r2SCAN run on Nb4Mn3Fe (Pmmm), neutral Nb vacancy (next to 8 Mn), 32-atom cell (remark: doubtful) finished: electronic density of states near the Fermi level (within about 0.4 eV) = 0.656 states/eV per atom, electron spin polarization in an energy window around EF = 32.92 %, net μ_spin per cell = 1.011 μ_B, maximum local spin moment = 1.530 μ_B
HSE06 run on ordered IrI0.5Br2.5 (P1, No. 1) (remark: doubtful: it includes the strain energy of another functional's geometry) finished: mixing energy relative to IrI3 and IrBr3 in the C2/m structure = 4.565 meV atom⁻¹
vdW-DF-cx run on VPt3Te8 (P-3m1, No. 164), neutral vacant Te site (Va_{Te}) (site 1 of 4), periodic cell with 36 atoms finished: electronic density of states near the Fermi level (within about 0.4 eV) = 0.503 states/eV per atom, electron spin polarization in an energy window around EF = 35.96 %, net μ_spin per cell = 6.097 μ_B, maximum local spin moment = 2.030 μ_B
r2SCAN run on Nb4Ru5Ir (P-1, No. 2), (001) surface plane, 12.2 Å thick layer finished: mean distance to the closest neighbouring atom = 2.604 Å, film thickness t from the outermost nuclear positions = 10.65 Å, shortest interatomic distance = 2.539 Å
r2SCAN run on Ir3Se2Te4 (C2/m, No. 12) finished: mean atomic volume = 22.6 Å³ per atom
LDA run on Ba3CaMg4Bi8 (I4mm, No. 107) (remark: doubtful: it includes the strain energy of another functional's geometry) finished: mixing energy relative to BaMgBi2 and CaMgBi2 in the P4/nmm structure = 9.106 meV atom⁻¹
HSE06 run on CdZn2SeTe2 (I-4m2, No. 119), (100) surface plane, 8.6 Å thick layer finished: electron affinity χ = 3.56 eV
PBEsol run on Ti2FeIn (P4/mmm, No. 123) finished: mean atomic volume = 15.6 Å³ per atom
HSE06+D3(BJ) run on YTeBr (Pmmn, No. 59), Lu substitutional on Y (Lu_{Y}), substitution level 1/8 finished: calculated widest gap in the density of states around EF = 1.969 eV, calculated energy of the lowest unoccupied state relative to the highest occupied state = 1.969 eV
GW (G0W0@PBEsol) run on B2CS (I-42d, No. 122), (110) surface plane, 5.8 Å thick layer finished: calculated minimum direct band gap = 2.572 eV
BEEF-vdW run on Co5Ni (P-62m, No. 189), (10-10) surface plane, 14.8 Å thick layer finished: electronic density of states near the Fermi level (within about 0.2 eV) = 0.974 states/eV per atom, electron spin polarization in an energy window around EF = -71.27 %, maximum local spin moment = 1.892 μ_B
HSE06 run on SrScAgSeTe2 (Cmcm, No. 63), (010) surface plane, 14.1 Å thick layer finished: VBM depth below vacuum = 3.50 eV
HSE06 run on Pt4Pd5Zn4, (110)-cut slab, ca. 14 Å thick, in the ordered crystal's own setting, outermost Pt sites occupied by Au finished: electronic density of states near the Fermi level (within about 0.2 eV) = 0.316 states/eV per atom
r2SCAN run on MgSn5 (P-62m), neutral Sn vacancy (next to 2 Mg and 10 Sn), 36-atom cell (remark: doubtful: the cells may differ in a second way, such as a distortion that only some of them made, so their differences needn't come from the stated change) finished: average outward relaxation of the first-neighbor shell around the defect = -0.069 Å, maximum host-atom displacement = 0.339 Å
HSE12s run on Au4Sn2Bi3 (C2/m, No. 12), (010) surface plane, 8.4 Å thick layer finished: workfunction = 4.44 eV
PBEsol run on ceria (CeO2) (Fm-3m, No. 225), neutral vacant Ce site (Va_{Ce}), periodic cell with 48 atoms finished: net μ_spin per cell = 4 μ_B, maximum local spin moment = 0.357 μ_B
HSE06 run on Zr2Ti2VN5 (I4mm, No. 107), (110) surface plane, 4.4 Å thick layer finished: electronic density of states near the Fermi level (within about 0.2 eV) = 0.424 states/eV per atom
HSE06 run on Rb2NiCl5 (I4mm, No. 107), (100) surface plane, 7.0 Å thick layer finished: mean distance to the closest neighbouring atom = 2.511 Å, film thickness t from the outermost nuclear positions = 6.351 Å, shortest interatomic distance = 2.195 Å
r2SCAN run on Sr3CoRuO6 (R-3c, No. 167), Nb substitutional on Ru (Nb_{Ru}), substitution level 1/4 finished: lattice constant a = 9.676 Å, lattice parameter c = 11.03 Å, avg. dopant–NN distance (6 neighbors) = 1.993 Å, per-atom volume change ΔV/V0 = 1.345 %
r2SCAN run on CaZnPH (P63mc), (11-20) surface, 4.0 Å film finished: VBM depth below vacuum = 4.71 eV
GAM run on ordered Ba0.75Ca0.25F2 (I4/mmm, No. 139), neutral Ca antisite on the Ba site (Ca_{Ba}) (site 2 of 2), 24-atom supercell, elemental reference states finished: defect formation enthalpy ΔHf = 0.40 eV
SG4 run on Li2H6SO3 (Amm2, No. 38) finished: electron band mass = 0.44 m_e
HSE06 run on IrIn (C2/m, No. 12), (100) surface plane, 6.5 Å thick layer finished: calculated energy band gap = 0.00 eV
PBEsol run on Ga4PAs2Sb (Pm, No. 6), neutral vacant Sb site (Va_{Sb}), periodic cell with 32 atoms (remark: doubtful) finished: net μ_spin per cell = 0.333 μ_B, maximum local spin moment = 0.047 μ_B